Calculated properties

## the reaction Al(CH3CH(CH3)O)(N(CH3)2)2* → Al(CH3CH(CH3)O)(N(CH3)2)* + N(CH3)2* on Al-terminated γ-TiAl(110)
rev-vdW-DF2 results
dTS(Al-N), breaking bond: 3.38 Å
rigid-slab imaginary frequency at the first-order saddle point, given as a positive number: 46 cm⁻¹
transition-state net Bader charge of the adsorbate: -1.73 e
ΔZPE‡ (forward): -0.07 eV

## reaction Al(N(CH3)2)2(CH3)* → Al(N(CH3)2)(CH3)* + N(CH3)2* on Al-terminated Al3Ta(110)
rev-vdW-DF2 results
dTS(Al-N), breaking bond: 2.81 Å
rigid-slab imaginary frequency at the first-order saddle point, given as a positive number: 180 cm⁻¹
transition-state net Bader charge of the adsorbate: -1.05 e
ΔZPE‡ (forward): -0.04 eV

## reaction Al(N(CH3)2)(Me-amd)* → Al(Me-amd)* + N(CH3)2* on Al-terminated θ-CuAl2(001), Me-amd: N,N'-dimethylacetamidinate
rev-vdW-DF2 results
dTS(Al-N), breaking bond: 3.48 Å
rigid-slab imaginary frequency at the first-order saddle point, given as a positive number: 52 cm⁻¹
transition-state net Bader charge of the adsorbate: -2.09 e
ΔZPE‡ (forward): -0.04 eV

## dissociation of adsorbed Al(N(CH3)2)(CH3)2 into adsorbed Al(CH3)2 and adsorbed N(CH3)2 on Al/Sc-terminated Al3Sc(111)
rev-vdW-DF2 results
dTS(Al-N), breaking bond: 2.83 Å
rigid-slab imaginary frequency at the first-order saddle point, given as a positive number: 112 cm⁻¹
transition-state net Bader charge of the adsorbate: -0.97 e
ΔZPE‡ (forward): -0.06 eV